DFT results

Within RPBE ΔSCF on r²SCAN+rVV10 geometries, a surface Ti atom (bonded to 6 Si, and to O of the adsorbate; level with the adsorbate-free surface's top heavy atom) beside adsorbed atomic O on clean C54-TiSi2(001) (areal coverage of 0.64 per square nanometer) (remark: its lab check passed, but had no case like this; the thin slab distorts; the surface is metastable, as it has a lower form) is found to have a Ti 2p3/2 binding energy shift relative to the substrate peak of 0.72 eV.
A surface Ti atom (bonded to 5 N, and to F of the adsorbate; 0.1 Å below the adsorbate-free surface's top heavy atom; one of 4 alike) beside intact adsorbed SiF4 on bare TiN(100) (coverage 0.86 per nm²) was studied in RPBE ΔSCF on r²SCAN+rVV10 geometries (remark: its lab check passed, but had no case like this), where its Ti 2p3/2 binding energy shift relative to the substrate peak equals 0.05 eV.
A surface Ti atom (bonded to 4 O, and to S of the adsorbate; 1.5 Å below the adsorbate-free surface's top heavy atom) beside the adsorbed product of the step OH* + EtSH → SEt* + H2O on (001)-oriented anatase TiO2 after surface hydroxylation (4.7 × 10¹⁴ terminal OH groups/cm²) (areal coverage of 0.78 per square nanometer) was studied in PBEsol ΔSCF on r²SCAN+rVV10 geometries (remark: its lab check passed, but had no case like this; the real surface's full reconstruction is left out; the product may have lower forms; less sure for a transition metal in a compound), where its Ti 2p3/2 binding energy shift relative to the substrate peak equals -0.63 eV.